Simulation summary

Task: estimate the AM05 result for HfO2 (P42/nmc) (+2.4% uniaxial strain along [001]).
Answer: strain-induced change in total energy 5.473 meV/atom and σ_uniaxial (tensile > 0) 6.368 GPa